Task: estimate the HSE06 hybrid DFT result for a Cs_K^× center in Cs2K2CdP2 (space group #166) (relative to the pure elements, supercell of 49 atoms).
Answer: E_form 0.07 eV

Q: What does MVS give for Pb3CdS2Te2 (space group #6)?
A: The calculated max. energy gap near EF is 0.594 eV and the calculated HOMO-LUMO gap is 0.594 eV.

Q: What does DFT (PBEsol) give for Ac2Cd2AsPO2 (space group #74)?
A: The E_f is -1.84 eV atom⁻¹.

Task: estimate the HSE06 hybrid DFT result for Sc4Rh2CuZn(10-10) surface (space group #166) (6.6 Å thick film).
Answer: calculated band-gap energy 0.00 eV

Task: estimate the DFT (PBEsol) result for Fe3Pt2(101) surface (space group #139) (7.9 Å thick film).
Answer: WF 4.74 eV

Q: What does HSE12 give for TiTaAl(10-10) surface (space group #194) (11.8 Å thick film) (remark: doubtful: it includes the strain energy of another functional's geometry)?
A: The specific surface energy is 2.75 J/m2.

Task: estimate the MS1 result for Ba3In2As4(110) surface (space group #12) (12.5 Å thick film) (remark: doubtful: it includes the strain energy of another functional's geometry).
Answer: specific surface energy 0.41 J/m2

Q: What does HSE06 hybrid DFT give for ScRuCoP2(100) surface (space group #119) (3.8 Å thick film) (remark: doubtful: it includes the strain energy of another functional's geometry)?
A: The specific surface energy is 1.85 J/m2.

Task: estimate the HSE06 hybrid DFT result for a P_S center in a sheet of GdSI (site fraction 1/12).
Answer: calculated max. energy gap near EF 2.318 eV, calculated HOMO-LUMO gap 0.838 eV, total magnetization of the cell 83 Bohr magnetons and maximum site-projected spin moment 6.870 Bohr magnetons

Q: What does optB86b-vdW give for Ni8AgCu3Sn4 (space group #123)?
A: The density of states within about 0.4 eV of the Fermi energy is 0.554 states/eV per atom.

Q: What does PBEsol+D3(BJ) give for the (010) surface of CdZn2S3 (space group Cc) (11.7 Å film) (remark: doubtful: it includes the strain energy of another functional's geometry)?
A: The specific surface energy is 0.81 J/m2.

Q: What does vdW-DF-cx give for CaVB4 (space group #191)?
A: The density of states within about 0.2 eV of the Fermi energy is 0.388 states/eV per atom.

Task: estimate the HSE06 hybrid DFT result for a Mg_Ti center in tetragonal BaTiO3 (25% Mg doping) (remark: doubtful).
Answer: total magnetization of the cell 0.250 Bohr magnetons and maximum site-projected spin moment 0.093 Bohr magnetons

Q: What does DFT (PBEsol) give for a neutral Sb vacancy (site 1 of 7) in InGa6Sb7 (space group P1) (28-atom cell, from the pure elements)?
A: The E_form is 2.47 eV.

Task: estimate the DFT (PBEsol) result for Cd8Te3Se4S (space group #156).
Answer: atomic volume 29.9 Å³/atom

Task: estimate the SOGGA result for Pd5CuIn4(110) surface (space group #123) (4.5 Å thick film) (remark: doubtful: it includes the strain energy of another functional's geometry).
Answer: specific surface energy 1.19 J/m2

Task: estimate the r2SCAN meta-GGA result for MgS2(110) surface (space group #205) (8.6 Å thick film).
Answer: calculated direct gap Eg,dir 2.332 eV

Task: estimate the DFT (PBEsol) result for BaTeS3 (space group #62).
Answer: strong-absorption onset (α = 10 μm⁻¹) 2.175 eV, power reflection coefficient at 589 nm 37.55 %, real part of the complex refractive index at 589 nm 4.152, extinction coefficient κ (λ = 589 nm) 0.228, real part of the complex refractive index at 193 nm 1.825 and extinction coefficient κ (λ = 193 nm) 1.992

Task: estimate the r2SCAN+SOC result for a B_C center in Ti4ZnGeC2 (space group #187) (site fraction 1/8).
Answer: density of states within about 0.4 eV of the Fermi energy 0.481 states/eV per atom

Task: estimate the r2SCAN+rVV10 result for Cu substituting for Ni in Nb3Ni (space group Pm-3n) (1 in 8).
Answer: density of states within about 0.4 eV of the Fermi energy 1.086 states/eV per atom

Task: estimate the HSE06 hybrid DFT result for Ca3YZr2N6(010) surface (space group #12) (15.1 Å thick film) (remark: doubtful: it includes the strain energy of another functional's geometry).
Answer: specific surface energy 1.92 J/m2

Task: estimate the r2SCAN meta-GGA result for RhPt2Zn(10-10) surface (space group #166) (7.9 Å thick film) (remark: doubtful).
Answer: net magnetization 0.28 Bohr magnetons per atom

Task: estimate the DFT-LDA result for Ti5GeSb2 (space group #15).
Answer: density of states within about 0.4 eV of the Fermi energy 0.916 states/eV per atom

Q: What does DFT (PBEsol) give for a Vac_Zr^× center in ordered Hf0.75Zr0.25O2 (space group #6) (relative to the pure elements, supercell of 48 atoms)?
A: The E_form is 15.13 eV.

Q: What does HSE06 hybrid DFT give for a free-standing 2D crystal of WSnS2Se2 (space group #8) (2-layer stack)?
A: The calculated band-gap energy is 0.00 eV.

Task: estimate the r2SCAN+rVV10 result for a neutral H interstitial in CrZrCN (space group R3m) (28-atom cell) (remark: not the ground state).
Answer: density of states within about 0.4 eV of the Fermi energy 0.206 states/eV per atom, DOS spin polarization near EF 36.99 %, total magnetization of the cell 19.22 Bohr magnetons and maximum site-projected spin moment 2.537 Bohr magnetons

Task: estimate the PET-MAD-S 1.6 (machine-learned potential) result for SrPd2GaSi(100) surface (space group #129) (6.4 Å thick film).
Answer: specific surface energy 1.00 J/m2

Q: What does r2SCAN+SOC give for ordered HgS0.5Te0.5(110) surface (space group #122) (4.4 Å thick film)?
A: The EA is 3.91 eV.

Q: What does r2SCAN meta-GGA give for a N_O center (next to 1 Cr, 2 Ni and 1 Zn) in ZnCrNiO4 (space group #74) (site fraction 1/16)?
A: The substitutional energy is 3.31 eV.

Task: estimate the DFT (PBEsol) result for H substituting for N (next to 2 Nb and 4 Ta) in TaNb2N3 (space group P21/m) (1 in 12).
Answer: substitutional energy 3.19 eV

Q: What does DSH give for a Fe_Ca^× center in double perovskite Ca2FeSbO6 (40-site supercell) (remark: not the ground state; doubtful)?
A: The calculated max. energy gap near EF is 3.734 eV.

Q: What does HSE06 hybrid DFT give for Zr8Si (space group #139)?
A: The density of states within about 0.4 eV of the Fermi energy is 0.840 states/eV per atom.